DFT results

r²SCAN+rVV10 gives a single Zr adatom on uncoated InP(110) (remark: this method missed its lab check on metal adatoms; the adatom is metastable, as it's lower once it enters or rearranges the surface; it lies within the top layers, so is no ordinary adatom) an E_ad, free-atom reference (negative for exothermic adsorption) of -4.564 eV. DFT (PBEsol) gives a single Ga adatom on H-terminated Si(111) (one H per surface Si atom) (remark: the same calculation in r2SCAN+rVV10 missed its lab check on metal adatoms) an E_ad, free-atom reference (negative for exothermic adsorption) of -1.262 eV. RPBE predicts that an adsorbed Ni monomer on Al(111) stretched biaxially by 1.5% (remark: the same calculation in r2SCAN+rVV10 missed its lab check on metal adatoms) has an E_ad, free-atom reference (negative for exothermic adsorption) of -3.746 eV. DFT (PBEsol) predicts that an adsorbed Ni monomer on Pt(111) stretched biaxially by 1.5% (remark: the same calculation in r2SCAN+rVV10 missed its lab check on metal adatoms) has an E_ad, free-atom reference (negative for exothermic adsorption) of -4.491 eV. r²SCAN+rVV10 predicts that a single Co adatom on Cu(100) with Ir in a quarter of its top layer (remark: this method missed its lab check on metal adatoms; the adatom is partly embedded, or the surface buckles under it; the added element's arrangement is assumed) has an E_ad, free-atom reference (negative for exothermic adsorption) of -4.221 eV. RPBE predicts that a single V adatom on uncoated RuAl(110) (remark: the same calculation in r2SCAN+rVV10 missed its lab check on metal adatoms; functionals disagree on its spin) has an E_ad, free-atom reference (negative for exothermic adsorption) of -4.496 eV.